DFT results

We ran PBEsol+D3(BJ) on In$_{3}$Al$_{3}$SbP$_{5}$ [#8] (remark: doubtful: it includes the strain energy of another functional's geometry) and found that its energy of mixing from InAlSb2 and InAlP2 in the R3m structure is 9.154 meV/atom.